| formula | symmetry | method | remark | result |
|---|---|---|---|---|
| tetragonal MgGa2Te4 | I-4 | r²SCAN | signs depend on the cell's orientation | second-harmonic generation coefficient d14 70.1 pm/V; second-harmonic generation coefficient d31 -18.0 pm/V |
| Li4(BH4)(NH2)3 | I213 | r²SCAN | signs depend on the cell's orientation | second-harmonic generation coefficient d14 0.02 pm/V |
| langasite-type BNGS | - | r²SCAN | signs depend on the cell's orientation | second-harmonic generation coefficient d11 -1.29 pm/V |
| tetragonal AgMg2GaS4 | I-42m | r²SCAN | signs depend on the cell's orientation | second-harmonic generation coefficient d14 -3.80 pm/V |
| I-copper tungsten selenide | - | r²SCAN | signs depend on the cell's orientation | second-harmonic generation coefficient d14 46.0 pm/V |
| orthorhombic strontium bismuth tantalate | Cmc2_1 | r²SCAN | signs depend on the cell's orientation | second-harmonic generation coefficient d33 -3.44 pm/V; second-harmonic generation coefficient d32 2.20 pm/V; second-harmonic generation coefficient d31 0.10 pm/V |
| monoclinic SrAu2GeSe2S2 | C2 | r²SCAN | signs depend on the cell's orientation | second-harmonic generation coefficient d16 -20.5 pm/V; second-harmonic generation coefficient d23 13.7 pm/V; second-harmonic generation coefficient d14 -0.97 pm/V; second-harmonic generation coefficient d22 0.58 pm/V |
| trigonal BiGaTeO6 | P312 | r²SCAN | signs depend on the cell's orientation | second-harmonic generation coefficient d22 -1.12 pm/V |
| orthorhombic YVO2(SeO3)2 | Aem2 | r²SCAN | signs depend on the cell's orientation | second-harmonic generation coefficient d32 -18.9 pm/V; second-harmonic generation coefficient d31 -6.25 pm/V; second-harmonic generation coefficient d33 0.42 pm/V |
| MgZnS2 | Cm | r²SCAN | signs depend on the cell's orientation | second-harmonic generation coefficient d11 4.89 pm/V; second-harmonic generation coefficient d32 -4.04 pm/V; second-harmonic generation coefficient d13 -2.69 pm/V; second-harmonic generation coefficient d12 -2.26 pm/V; second-harmonic generation coefficient d31 1.86 pm/V; second-harmonic generation coefficient d33 1.43 pm/V |
| tetragonal Zn3WN4 | I-42m | r²SCAN | signs depend on the cell's orientation | second-harmonic generation coefficient d14 -22.3 pm/V |
| orthorhombic LiNdTi2O6 | Pmc2_1 | r²SCAN | signs depend on the cell's orientation | second-harmonic generation coefficient d33 18.2 pm/V; second-harmonic generation coefficient d31 7.76 pm/V; second-harmonic generation coefficient d32 0.64 pm/V |
| SrCaGe2N4 | I-4 | r²SCAN | signs depend on the cell's orientation | second-harmonic generation coefficient d14 9.63 pm/V; second-harmonic generation coefficient d31 -0.33 pm/V |
| tetragonal SrMgSi2P4 | I-4 | r²SCAN | signs depend on the cell's orientation | second-harmonic generation coefficient d31 -19.0 pm/V; second-harmonic generation coefficient d14 9.43 pm/V |
| rhombohedral Mg2ZrSnO6 | R3 | r²SCAN | signs depend on the cell's orientation | second-harmonic generation coefficient d33 -4.51 pm/V; second-harmonic generation coefficient d22 1.71 pm/V; second-harmonic generation coefficient d11 -0.77 pm/V; second-harmonic generation coefficient d31 0.75 pm/V |
| Zr2NiRuSb2 | I-42d | r²SCAN | signs depend on the cell's orientation | second-harmonic generation coefficient d14 41.3 pm/V |
| BaSrHfZrO6 | P21 | r²SCAN | signs depend on the cell's orientation | second-harmonic generation coefficient d22 0.20 pm/V; second-harmonic generation coefficient d23 0.18 pm/V; second-harmonic generation coefficient d16 -0.08 pm/V; second-harmonic generation coefficient d14 0.00 pm/V |
| orthorhombic beryllium hydroxide | P2_12_12_1 | r²SCAN | signs depend on the cell's orientation | second-harmonic generation coefficient d14 -0.40 pm/V |
| monoclinic Li2SeO4·H2O | P2_1 | r²SCAN | signs depend on the cell's orientation | second-harmonic generation coefficient d22 -0.52 pm/V; second-harmonic generation coefficient d23 0.36 pm/V; second-harmonic generation coefficient d16 0.24 pm/V; second-harmonic generation coefficient d14 -0.11 pm/V |
| Sr2B2S5 | P1 | r²SCAN | signs depend on the cell's orientation | second-harmonic generation coefficient d13 7.03 pm/V; second-harmonic generation coefficient d23 6.49 pm/V; second-harmonic generation coefficient d33 -4.50 pm/V; second-harmonic generation coefficient d32 3.67 pm/V; second-harmonic generation coefficient d12 -3.42 pm/V; second-harmonic generation coefficient d22 -3.25 pm/V |
| Ba2Ga2SiO7 | P21 | r²SCAN | signs depend on the cell's orientation | second-harmonic generation coefficient d22 -0.27 pm/V; second-harmonic generation coefficient d16 -0.15 pm/V; second-harmonic generation coefficient d14 0.12 pm/V; second-harmonic generation coefficient d23 0.03 pm/V |
| tetragonal magnesium indium telluride | I-4 | r²SCAN | signs depend on the cell's orientation | second-harmonic generation coefficient d14 69.6 pm/V; second-harmonic generation coefficient d31 -11.7 pm/V |
| C12H6N4O2Zn | Pc | r²SCAN | signs depend on the cell's orientation | second-harmonic generation coefficient d12 -2.56 pm/V; second-harmonic generation coefficient d32 1.95 pm/V; second-harmonic generation coefficient d11 0.71 pm/V; second-harmonic generation coefficient d33 0.31 pm/V; second-harmonic generation coefficient d13 -0.06 pm/V; second-harmonic generation coefficient d31 0.02 pm/V |
| triclinic ZnInGaTe3S | P1 | r²SCAN | signs depend on the cell's orientation | second-harmonic generation coefficient d14 67.7 pm/V; second-harmonic generation coefficient d12 -15.3 pm/V; second-harmonic generation coefficient d23 9.14 pm/V; second-harmonic generation coefficient d22 8.81 pm/V; second-harmonic generation coefficient d32 6.49 pm/V; second-harmonic generation coefficient d16 4.59 pm/V |